First-principles data

Task: estimate the harmonic transition-state theory on r2SCAN+rVV10//rev-vdW-DF2 result for the reaction N2H4* → 2 NH2* on Mo(110) precovered with 1.1 PhMe per nm² (simulation cell of 1.75 nm² in the surface plane) (remark: the same calculation in rev-vdW-DF2 missed its lab check on clean surfaces' barriers; any barrier to entering the layer is left out).
Answer: common logarithm of the reaction probability per surface collision from the gas phase at 300 °C, layer blocking not included 0.0

Task: estimate the harmonic transition-state theory on r2SCAN+rVV10//rev-vdW-DF2 result for the decomposition of H2O* into OH* and H* over Ru(0001) with MeCp preadsorbed at 1.9 × 10¹⁴ cm⁻² (simulation cell of 1.59 nm² in the surface plane) (remark: the same calculation in rev-vdW-DF2 missed its lab check on clean surfaces' barriers; any barrier to entering the layer is left out).
Answer: common logarithm of the reaction probability per surface collision from the gas phase at 300 °C, layer blocking not included -1.8

Q: What does harmonic transition-state theory on optB88-vdW//rev-vdW-DF2 give for the reaction Ir(EtCp)(chd)* → Ir(cyclo[CH2CHCHCHCHCH])(EtCp)* + H* on Ir(100) (chd: 1,3-cyclohexadiene) (remark: the same calculation in rev-vdW-DF2 missed its lab check on barriers)?
A: The log10 of the reactive uptake coefficient per gas-surface collision at T = 300 °C is 0.0.

Q: What does harmonic transition-state theory on optB88-vdW//rev-vdW-DF2 give for the reaction Rh(acac)(cod)* → Rh(cyclo[CH2CH2CHCHCH2CHCHCH])(acac)* + H* on Rh(211) precovered with 11.2 H per nm² (1.78 nm² cell, acac: acetylacetonate, cod: 1,5-cyclooctadiene) (remark: the same calculation in rev-vdW-DF2 missed its lab check on clean surfaces' barriers; any barrier to entering the layer is left out; may be too fast, as any rise to the separated fragments isn't counted)?
A: The common logarithm of the reaction probability per surface collision from the gas phase at 300 °C, layer blocking not included is 0.0.